First-principles data

Crystal  Symmetry  System  Method  Remark  Highest zone-center phonon [cm-1]
cubic TiCaO3  Pm-3m  external pressure of 3 GPa  DFT (PBE)  without LO-TO splitting  572
In2GaAlN4  P3m1  at 3 GPa  DFT (PBE)  without LO-TO splitting  760